According to DFT (PBEsol), the (110) facet of CoGaGe [#216] (11.8 Å thick layer) has a surface energy of 1.36 J/m².
At the DFT (r2SCAN) level, MnCuIn2 [P4/mmm] shows an elastic constant C13 of 58.90 GPa, an elastic constant C33 of 80.39 GPa, an elastic constant C44 of 27.59 GPa, a largest spin moment on one atom of 3.879 μB, an energy of mixing from MnIn and CuIn in the P4/mmm structure of -21.91 meV/atom and a Poisson's ratio (Hill average) of 0.334.
At the OFR2 level, ordered In0.75Al0.25As0.5Sb0.5 [#156] (remark: doubtful: it includes the strain energy of another functional's geometry) shows a formation energy of -0.23 eV per atom.
At the GW (G0W0@HSE06) level, the point defect Al_Ga (site 3 of 4) in Ga6PAs5 [#25] (1/12 substitution) shows a calculated widest gap near the Fermi level of 2.003 eV and a calculated gap between filled and empty levels of 2.003 eV.
At the hybrid DFT (HSE06) level, the (001) facet of Ti5Nb2 [#15] (8.0 Å thick layer) shows a calculated band gap of 0.00 eV.
According to AM05, the point defect P_N (site 1 of 3) in Mg2TiSiN4 [#31] (1/16 substitution) (remark: doubtful: it includes the strain energy of another functional's geometry) has a substitution energy of 3.57 eV.
According to hybrid DFT (HSE06), the point defect V_Te^{×} in Zn3S2Te [#160] (24-atom supercell, referenced to the pure elements) (remark: doubtful: it includes the strain energy of another functional's geometry) has a formation energy of 2.38 eV.
According to hybrid DFT (HSE06), the (10-10) facet of Pd6Ge2As [#189] (17.8 Å thick layer) has a calculated band gap of 0.00 eV.
According to DFT (PBEsol), the point defect Al_Ga (4-fold site) in Ba2Au4ZnGa3 [#21] (1/9 substitution) has a substitution energy of -0.02 eV.
At the PBEsol+DMFT level, Pt3NiAl4 [P4/mmm] shows a largest lasting moment of a d shell in the paramagnet of 0.045 μB, a largest instantaneous moment of a d shell of 0.930 μB and a mass enhancement of the quasiparticles of 1.049.
At the PET-MAD-S 1.6 (machine-learned potential) level, the point defect V_Zn^{×} in CaAgZn4 [#216] (24-atom supercell, referenced to the pure elements) shows a formation energy of 0.52 eV.
According to DFT (r2SCAN), the point defect Al_Ga in Y2Ir3GaSi4 [#115] (1/4 substitution) has a density of states within about 0.4 eV of the Fermi level of 0.435 states/eV per atom.
At the PET-MAD-S 1.6 (machine-learned potential) level, ordered Mo0.5W2.5Al4 [#65] shows a shear modulus (Hill average) of 80.22 GPa, a Young's modulus (Hill average) of 206.6 GPa, a highest zone-centre vibration of the computed cell of 351.7 cm⁻¹, a Poisson's ratio (Hill average) of 0.287, a longitudinal speed of sound in a polycrystal of 5.308 km/s and a transverse speed of sound in a polycrystal of 2.899 km/s.
At the vdW-DF3-opt1 level, Sr3Cu2Ge3 [#63] shows a density of states within about 0.4 eV of the Fermi level of 0.517 states/eV per atom.
At the DFT (r2SCAN) level, the point defect Cr_Ag in 3R-AgInO2 (7.69% Cr-doped) shows a lattice constant a of 3.285 Å, a lattice constant c of 18.93 Å, a mean distance from the doped site to its 2 nearest neighbours of 1.988 Å and a change in volume per atom of -0.084 %.
According to r2SCAN+SOC, a neutral B interstitial in W3MoRu12 [Pmm2] (32-atom cell) has a density of states within about 0.4 eV of the Fermi level of 0.844 states/eV per atom.
At the DFT (PBEsol) level, La4N2O3 [#12] shows a volume of 18.8 Å³ per atom.
At the WC level, the (10-10) surface of Mg6Pt2Ag [P-3m1] (15.9 Å film) shows a density of states within about 0.2 eV of the Fermi level of 0.334 states/eV per atom.
At the PET-OMAD-S (machine-learned potential) level, the point defect Al_Zn in Mg5Zn [#47] (1/12 substitution) shows a substitution energy of 0.30 eV.
According to PET-MAD-S 1.6 (machine-learned potential), CaAuGa [#12] has a formation energy of -0.74 eV per atom.
According to hybrid DFT (HSE06), the (110) surface of CoNi2Cu [P4/mmm] (3.5 Å film) has a calculated band gap of 0.00 eV.
At the PBEsol+DMFT level, the point defect Ba_Sr (6-fold site) in Sr2RuAgO6 [#146] (1/8 substitution) shows a largest lasting moment of a d shell in the paramagnet of 1.269 μB and a largest instantaneous moment of a d shell of 2.027 μB.
At the optB88-vdW level, a neutral Zn vacancy (site 2 of 3) in MgZn6O7 [Imm2] (28-atom cell) shows a net spin moment of the cell of 1.903 μB and a largest spin moment on one atom of 0.361 μB.
At the r2SCAN-L level, the point defect Se_B (9-fold site) in Nb3B4 [#12] (1/20 substitution) shows a density of states within about 0.4 eV of the Fermi level of 0.348 states/eV per atom.
According to DFT (r2SCAN), the (10-10) surface of MnHfF6 [R-3] (8.3 Å film) has an electron affinity of 3.27 eV.
According to BEEF-vdW, the (11-20) facet of CoNi [#187] (4.9 Å thick layer) has a density of states within about 0.2 eV of the Fermi level of 1.425 states/eV per atom, a spin polarisation near the Fermi level of -71.87 % and a largest spin moment on one atom of 1.924 μB.
According to vdW-DF-C09, KInCl3 [#148] has a calculated widest gap near the Fermi level of 1.901 eV and a calculated gap between filled and empty levels of 1.901 eV.
According to GW (G0W0@r2SCAN), a K-for-Rb substitution in BeCl₃Rb [C2/m, No. 12] (1 in every 6 substituted) has a calculated widest gap near the Fermi level of 8.301 eV and a calculated gap between filled and empty levels of 8.301 eV.
At the PET-MAD-S 1.6 (machine-learned potential) level, Tl3SeF [#11] shows a formation energy of -1.01 eV per atom.
At the GAM level, the (001) facet of TiGe [#63] (12.8 Å thick layer) shows a density of states within about 0.2 eV of the Fermi level of 0.524 states/eV per atom.
According to PET-OMat-S (machine-learned potential), the point defect V_Ga^{×} (site 2 of 4) in ordered GaSe0.75S0.25 [#26] (32-atom supercell, referenced to the pure elements) (remark: doubtful: it includes the strain energy of another functional's geometry) has a formation energy of 1.93 eV.
At the DFT (PBEsol) level, Ta2NiSi2 [#12] shows a formation energy of -0.70 eV per atom.